{"formula": "orthorhombic Fe2B5C7 (100)", "sg": "No. 38", "case": "no spin", "xc": "PBEsol", "specific surface energy [J/m2]": 2.0}